Pca2₁ HfO2 with 6.25% Sc on cation sites and 3.12% F on anion sites, fully relaxed, single Hf30Sc2O62F2 SQS / DFT-HSE06 (remark: not checked against measurements) / Hill bulk modulus 215 GPa / Hill shear modulus 116 GPa
the reaction Ru(tmm)* → Ru* + tmm* on Ru(10-15), tmm: trimethylenemethane / r2SCAN+rVV10//rev-vdW-DF2 (remark: this method puts whole depositions too far uphill) / reaction energy (each species adsorbed separately) -0.04 eV
TiAl in P4/mmm, tetragonal, one B atom captured by the Al monovacancy, B adjacent to 8 Ti and 4 Al, including the cost of creating the vacancy, alpha-rhombohedral boron as B source, elemental reservoir for the removed Al / DFT-r2SCAN (remark: not checked against measurements; run without spin, though r2SCAN would give the crystal moments) / solution energy (without zero-point energy) 1.78 eV
TiN(100) (clean surface), reaction MoOF4 → MoOF3* + F* at a full inhibitor layer of aniline (bound by aniline → C6H6N* + ½ H2; 4.5 per nm²), 1.78 nm² surface unit cell / rev-vdW-DF2//r2SCAN+rVV10 (remark: not checked against measurements; other bonds change too; the inhibitors move aside, over an unknown barrier) / reaction energy (from the separated reactants to the adsorbed products) -2.70 eV
gas-phase reaction MoO2Br2 + SiF(OH)(OSiH3)2 → MoO(OSiF(OSiH3)2)(OH)Br2, second reactant: a molecular model of a silanol beside a fluoride; surface modeled: silica / transition-state theory with Eckart tunneling on r2SCAN-D4//ωB97X-D3(BJ) (remark: not checked against measurements) / log10 of the rate constant in cm³ molecule⁻¹ s⁻¹ (100 °C, high-pressure limit) -24.5 / log10 of the rate constant in cm³ molecule⁻¹ s⁻¹ (200 °C, high-pressure limit) -23.2 / log10 of the rate constant in cm³ molecule⁻¹ s⁻¹ (300 °C, high-pressure limit) -22.2 / log10 of the rate constant in cm³ molecule⁻¹ s⁻¹ (400 °C, high-pressure limit) -21.5
Ni adatom on the Si-terminated NiSi(011) surface (MnP structure), non-reconstructed surface, lowest-γ termination / DFT-PBEsol (remark: the same calculation in r2SCAN missed its lab check on pure metals' adatoms) / migration barrier (along [100]) 1.05 eV / activation energy of diffusion, formation plus migration (along [100], stoichiometric crystal at 300 °C) 2.14 eV / migration barrier (across [100]) 0.72 eV / activation energy of diffusion, formation plus migration (across [100], stoichiometric crystal at 300 °C) 1.81 eV
the gas-phase dissociative ionization e⁻ + ZrOI → ZrO⁺ + I + 2 e⁻ / CCSD(T)//ωB97X-D3(BJ) (remark: not checked against measurements; some of this molecule's thresholds have a large triples correction) / thermochemical threshold energy at 0 K 10.15 eV
hydroxylated (0001) surface of α-Al2O3 with a bridging OH coverage of 15.3 per nm², ordered monolayer of the aminosilane C6H17NSi (O-H* + R-SiMe2(NMe2) → O-SiMe2R* + HNMe2, R = ethyl), 2.56 × 10¹⁴ molecules/cm², 2 per cell / r2SCAN+rVV10 on rev-vdW-DF2 geometries (remark: this kind of calculation missed its lab check; such changes were mostly too negative) / change in work function on coating (the step in the vacuum level, with no band bending) 0.38 eV
the gas-phase ligand exchange CuCl + Si2H6 → CuH + SiH3SiH2Cl / ωB97M-V//ωB97X-D3(BJ) / Eckart tunneling factor at the highest transition state (100 °C) 1 / Eckart tunneling factor at the highest transition state (200 °C) 1 / Eckart tunneling factor at the highest transition state (300 °C) 1 / Eckart tunneling factor at the highest transition state (400 °C) 1
neutral N atom interacting with a neutral Tl atom in vacuum, lowest-energy state found, zero impact parameter, as a function of c.m. collision energy / scalar-relativistic ωB97M-V (remark: not checked against measurements; lacks spin-orbit coupling, which matters here) / distance of closest approach (at 1 eV) 1.677 Å / distance of closest approach (at 3 eV) 1.561 Å / distance of closest approach (at 10 eV) 1.363 Å / distance of closest approach (at 30 eV) 1.156 Å / distance of closest approach (at 100 eV) 0.910 Å
acetylacetone (enol) adsorbed on Si0.5Ge0.5(100)-(2×1), with one H on each dimer atom, undissociated, 0.82 molecules/nm² / r2SCAN+rVV10 (remark: one random arrangement of the alloy; at best metastable, as a reacted form is lower in r2SCAN+rVV10) / net Bader charge on the adsorbate -0.04 e / vacuum level shift on adsorption -0.83 eV
amorphous 4:2:3 indium-gallium-zinc oxide, Zn atom (bonded to 5 O at 1.93 to 2.48 Å), defect-free, melt-quenched sample 5 / LAK on r2SCAN geometries (remark: such values missed their lab check; a learned potential made the glass) / quadrupole coupling C_Q of ⁶⁷Zn -18.5 MHz
wurtzite CoO(0001) with 5.7 bridging OH per nm² (a model of cobalt's native oxide), reaction O-H* + MoOF4 → O-MoF4(OH)*, 1.40 nm² cell / HSE06-D3(BJ)//r2SCAN+rVV10 (remark: not checked against measurements; its electronic state is in doubt; other bonds change too) / reaction energy (from the separated reactants to the adsorbed products, with the surface annealed) -1.43 eV
*CCCCHO → *CCCCO + *H over Mo(110) / harmonic transition-state theory on r2SCAN+rVV10//rev-vdW-DF2 (remark: the same calculation in rev-vdW-DF2 missed its lab check on barriers) / log10 of the forward rate constant in s⁻¹ (200 °C) 1.2 / log10 of the forward rate constant in s⁻¹ (300 °C) 3.4 / log10 of the forward rate constant in s⁻¹ (400 °C) 4.9 / log10 of the backward rate constant in s⁻¹ (300 °C, per site at unit coverages) 4.7
gaseous LaBr3, name: lanthanum tribromide / ωB97M-V//ωB97X-D3(BJ) / Br 4p share of the orbital emptied by vertical ionization 97 % / root-mean-square radius of the orbital emptied by vertical ionization 2.2 Å
dried amorphous SiO2 surface exposing strained Si sites (free OH density 1.4 nm⁻²), reaction [C6H6N]* + Ru(tmm)(CO)3 → [C6H6N]Ru(tmm)(CO)2* + CO (Ru(tmm)(CO)3 = tricarbonyl(trimethylenemethane)ruthenium) at a full inhibitor layer of aniline (bound by aniline → C6H6N* + H*; 1.4 per nm²), less one molecule per cell,, 1.45 nm² surface unit cell / r2SCAN+rVV10 (remark: an unconfirmed saddle; one patch of a glass that a learned potential made; the slab has a lower form) / reacting Ru-N distance at the transition state 3.13 Å / reacting Ru-C distance at the transition state 2.97 Å
fcc Co, Ni at a substitutional site (Ni_Co) / RPBE / local moment on the solute 0.7 μB / change in the total moment from the defect -1.0 μB
gaseous TaO2I⁻, doublet, anion of: iododioxotantalum / ωB97X-D3(BJ) / Ta-O distance (center to ligand) 1.759 Å / Ta-I distance 2.746 Å / I-Ta-O angle 119 degrees / O-Ta-O angle 112 degrees
dissociative electron ionisation of an isolated CrOF3 molecule into CrF3⁺, atomic oxygen and 2 outgoing electrons / ωB97M-V//ωB97X-D3(BJ) (remark: not checked against measurements; unsure, as CCSD(T) disagrees) / thermochemical threshold energy at 0 K 14.85 eV
aqueous cleavage of the Si-O bond of Si(CH3)3-OSi(OH)3 (a cluster model of a silylated oxide or low-k film) by H2O2 (keeping its O-O bond), 3 additional explicit water molecules, 1 M etchant, associative mechanism / ωB97M-V/SMD//B3LYP-D4 (remark: this method missed its lab check) / Gibbs energy of the reactant complex relative to the separated reactants (25 °C) 18.0 kJ/mol / Gibbs energy of the intermediate relative to the separated reactants (adduct, 25 °C) 136.7 kJ/mol / Gibbs energy of the product complex relative to the separated reactants (25 °C) 37.6 kJ/mol
amorphous InGaZnO4, In atom (bonded to 6 O and 1 H; to 6 O without the defect; 1.93 Å from the defect) at interstitial H (charge -1; as H on metal; nearest metals Zn at 1.7 Å, In at 1.9 Å, Zn at 2.4 Å, In at 3.1 Å and Ga at 3.5 Å) / LAK on r2SCAN geometries (remark: such values missed their lab check, which had only other elements; a learned potential made the glass; usually not the lowest form at this charge) / quadrupole coupling C_Q of ¹¹⁵In 158 MHz
gas-phase dissociative ionization e⁻ + Ga(SiMe3)Cl2 → Ga(SiMe3)Cl + Cl⁺ + 2 e⁻ / r2SCAN-D4//ωB97X-D3(BJ) (remark: not checked against measurements) / thermochemical threshold energy at 0 K 17.33 eV
Si3H8 on Ru/Si-terminated RuSi(110) (CsCl prototype) / RPBE//rev-vdW-DF2 (remark: the same calculation in rev-vdW-DF2 missed its lab check; an adsorbate has partly split) / adsorption energy (negative if bound) -2.36 eV / formation energy (against SiH4(g) and H2(g)) -2.15 eV
amorphous WO3 surface bearing 4.1 OH groups per square nanometer, a model of the native oxide on W metal, reaction O-H* + Ru(tmm)(CO)3 → O-Ru(CO)3(tmm·H)* (Ru(tmm)(CO)3 = tricarbonyl(trimethylenemethane)ruthenium) at a full inhibitor layer of (dimethylamino)trimethylsilane (bound by SiMe3(NMe2) + H* → SiC3H9* + C2H7N; 2.7 per nm²), 1.46 nm² supercell, gas pressure 10 Pa / transition-state theory on optB88-vdW//r2SCAN+rVV10 (remark: not checked against measurements; a higher saddle may lie on the way; one patch of a glass that a learned potential made; the product can fall back, so it assumes a further step that takes 1 s; with estimated vibrations) / log10 of the net rate per site in s⁻¹, ignoring competing reactions (150 °C) -40.5 / log10 of the net rate per site in s⁻¹, ignoring competing reactions (250 °C) -35.4 / log10 of the net rate per site in s⁻¹, ignoring competing reactions (350 °C) -32.0